Simulation summary

formula	space group	system	method	remark	surface energy [J/m2]
orthorhombic PtCu₄	Immm	(001) slab, 6.6-Å-thick slab	DFT-LDA	doubtful: it includes the strain energy of another functional's geometry	2.6
M'-yttrium tantalate	P2/c	(010) slab, 5.4-Å-thick slab	GGA-PBEsol	-	0.7
orthorhombic WHfO₄	Pmn2₁	(100) slab, 7.6-Å-thick slab	r²SCAN	doubtful: it includes the strain energy of another functional's geometry	1.5
ZnSb2	Pa-3	(001) surface, 6.6 Å film	r2SCAN+D4	-	0.3